Simulation summary

According to r2SCAN meta-GGA, orthorhombic Ga5Ir2Sc5 in Immm, No. 71 has a ΔE_f of -0.81 eV per atom.
At the DFT (PBEsol) level, trigonal In2La5K2Te6 in P-3m1, No. 164 shows a ΔE_f of -1.32 eV per atom.
At the r2SCAN meta-GGA level, Sr2HgTeO6 in P21/c shows a ΔE_f of -1.95 eV per atom.
At the r2SCAN meta-GGA level, monoclinic PbCuPd5Mn3 in C2/m, No. 12 shows a ΔE_f of -0.38 eV per atom.
According to r2SCAN+rVV10, orthorhombic BiAgK2 in Cmcm, No. 63 has a ΔE_f of -0.40 eV per atom.
In experiments on Mg2SiO4 (Fd-3m), the formation enthalpy is -2133.2 kJ/mol (γ (spinel), 298 K, assessed from calorimetry and phase equilibria). According to r2SCAN meta-GGA, γ-Mg2SiO4 has a ΔE_f of -3.02 eV per atom.
At the r2SCAN meta-GGA level, orthorhombic V2TaC in Cmcm, No. 63 shows a ΔE_f of -0.44 eV per atom.
According to r2SCAN meta-GGA, ZnIn2Ga4SnN8 in P-4 has a ΔE_f of -0.32 eV per atom.
According to r2SCAN meta-GGA, Ni4Ga3Al in Im-3m has a ΔE_f of -0.44 eV per atom.
According to r2SCAN meta-GGA, orthorhombic Ti2HfO in Cmmm, No. 65 has a ΔE_f of -1.55 eV per atom.
According to r2SCAN+rVV10, hexagonal TiRaO3 in P63/mmc, No. 194 has a ΔE_f of -3.38 eV per atom.
According to r2SCAN meta-GGA, cubic BiAs3O6 in P4332, No. 212 has a ΔE_f of -1.28 eV per atom.
According to r2SCAN meta-GGA, monoclinic Ga3In8N11 in P21, No. 4 has a ΔE_f of -0.24 eV per atom.
At the HSEsol level, orthorhombic GaInSr2O5 in Ima2, No. 46 shows a ΔE_f of -2.40 eV per atom.
At the HSE06 hybrid DFT level, monoclinic ordered Ga0.5Al1.5O3 in Cm, No. 8 shows a ΔE_f of -2.82 eV per atom.
According to r2SCAN meta-GGA, LaAl3Te6 in I422 has a ΔE_f of -0.87 eV per atom.
According to r2SCAN+U, cubic Sn4CdS8 in F-43m, No. 216 has a ΔE_f of -0.45 eV per atom.
At the r2SCAN meta-GGA level, Zr in C2221 shows a ΔE_f of 0.07 eV per atom.
At the r2SCAN+rVV10 level, monoclinic AcSr4AsSe4 in P21/m, No. 11 shows a ΔE_f of -2.24 eV per atom.
At the DFT-LDA level, tetragonal Ag5Mg3 in P-4m2, No. 115 shows a ΔE_f of -0.22 eV per atom.
At the r2SCAN+rVV10 level, tetragonal Pd2CsSb2 in I4/mmm, No. 139 shows a ΔE_f of -0.47 eV per atom.
At the r2SCAN+rVV10 level, tetragonal Al6ZnAs4Se4 in I-42m, No. 121 shows a ΔE_f of -0.77 eV per atom.
According to r2SCAN meta-GGA, monoclinic MoTl2O6 in P2/c, No. 13 has a ΔE_f of -1.36 eV per atom.
At the r2SCAN meta-GGA level, orthorhombic BeSe in Pmmn, No. 59 shows a ΔE_f of -0.90 eV per atom.
According to r2SCAN meta-GGA, triclinic Al8Ga8Mg6GdLiO32 in P1, No. 1 has a ΔE_f of -2.81 eV per atom.
According to r2SCAN meta-GGA, LaMg2PN4 in P3121 has a ΔE_f of -1.21 eV per atom.
According to DFT (PBEsol), orthorhombic Ta2LaNaO7 in Imma, No. 74 has a ΔE_f of -2.99 eV per atom.
At the r2SCAN+rVV10 level, monoclinic Cu7Fr in C2/m, No. 12 shows a ΔE_f of 0.12 eV per atom.
At the r2SCAN meta-GGA level, trigonal GaMgS2Cl in P-3m1, No. 164 shows a ΔE_f of -1.40 eV per atom.
According to r2SCAN+rVV10, rhombohedral Sn2SbTe in R-3m, No. 166 has a ΔE_f of -0.12 eV per atom.
According to r2SCAN meta-GGA, tetragonal Al2Rh in I4/mmm, No. 139 has a ΔE_f of -0.84 eV per atom.
At the r2SCAN+U level, Cu2WO4 in Cmc21 shows a ΔE_f of -1.48 eV per atom.